tetragonal Ni5Al4Si in #123 | optB88-vdW | formation enthalpy -0.6 eV atom⁻¹
orthorhombic HfSn3Zr4P2 in #69 | mBEEF | formation enthalpy 0.2 eV atom⁻¹
triclinic Sc4Al3GaO12 in #2 | HSE | formation enthalpy -3.3 eV atom⁻¹
orthorhombic Ti2PtCuAl4 in #38 | PET-MAD-S 1.6 (machine-learned potential) | formation enthalpy -0.6 eV atom⁻¹
rhombohedral SrNiAgZn in #160 | MACE-MPA-0 (machine-learned potential) | formation enthalpy -0.2 eV atom⁻¹
tetragonal ordered W0.5Mo0.5Ru in #123 | DFT-LDA | formation enthalpy 0.1 eV atom⁻¹
cubic FeAu7 in #225 | MACE-MPA-0 (machine-learned potential) (remark: not the ground state) | formation enthalpy 0.1 eV atom⁻¹
rhombohedral InAl3BN5 in #160 | optB88-vdW (remark: doubtful: it includes the strain energy of another functional's geometry) | formation enthalpy -1.0 eV atom⁻¹
tetragonal TiRu5Si4 in #123 | r²SCAN+rVV10 (remark: doubtful: it includes the strain energy of another functional's geometry) | formation enthalpy -0.7 eV atom⁻¹
Cs5AgBr4 in I4/mmm | r²SCAN+D4 | formation enthalpy -1.7 eV atom⁻¹
monoclinic ordered TaSi0.5Ge0.5 in #10 | N12 | formation enthalpy -0.3 eV atom⁻¹
orthorhombic Ag2CdGeS2Te2 in #42 | HSE | formation enthalpy -0.3 eV atom⁻¹
monoclinic Sr8PtAu in #12 | GGA-PBEsol | formation enthalpy -0.3 eV atom⁻¹
monoclinic In6AsP2Sb3 in #12 | BEEF-vdW | formation enthalpy 0.0 eV atom⁻¹
tetragonal Sr2PdAuN in #123 | GGA-PBEsol | formation enthalpy -0.4 eV atom⁻¹
Ba2ZnNAs in P21/m | PET-OMat-S (machine-learned potential) | formation enthalpy -0.8 eV atom⁻¹
orthorhombic KRbCl2F2 in #63 | SevenNet-l3i5 (machine-learned potential) | formation enthalpy -1.9 eV atom⁻¹
tetragonal Ca2La4Sn2AsN in #139 | MS0 | formation enthalpy -0.9 eV atom⁻¹
orthorhombic AcAg2BS4 in #23 | HSE (remark: doubtful) | formation enthalpy -1.0 eV atom⁻¹
orthorhombic Hf2TiRh3Ni2B in #38 | MACE-MPA-0 (machine-learned potential) | formation enthalpy -0.7 eV atom⁻¹
CuAl2-type Ta2Ni in I4/mcm | vdW-DF | formation enthalpy -0.2 eV atom⁻¹
AgAlO2 in I-42d | DFT-LDA | formation enthalpy -2.1 eV atom⁻¹
monoclinic Na2YSbTe4 in #10 | r²SCAN | formation enthalpy -1.1 eV atom⁻¹
monoclinic HfZr2GeO8 in #10 | MACE-MPA-0 (machine-learned potential) | formation enthalpy -3.1 eV atom⁻¹
Sc2GeSe4 in R-3m | HSE06+D3(BJ) | formation enthalpy -0.7 eV atom⁻¹
orthorhombic VIr3 in #59 | MACE-MPA-0 (machine-learned potential) | formation enthalpy -0.4 eV atom⁻¹
tetragonal KLiTe in #129 | PBEsol+D3(BJ) | formation enthalpy -1.2 eV atom⁻¹
tetragonal Ca4MgAg in #123 | MACE-MPA-0 (machine-learned potential) | formation enthalpy -0.1 eV atom⁻¹
orthorhombic Y2B3C in #44 | vdW-DF-cx (remark: doubtful: it includes the strain energy of another functional's geometry) | formation enthalpy -0.6 eV atom⁻¹
NbPdZn2 in P4/mmm | r²SCAN | formation enthalpy -0.3 eV atom⁻¹
CuHg2GaSe4 in I-42m | PET-OMAD-S (machine-learned potential) | formation enthalpy -0.3 eV atom⁻¹
tetragonal CsKLi2Se2 in #99 | r²SCAN | formation enthalpy -1.4 eV atom⁻¹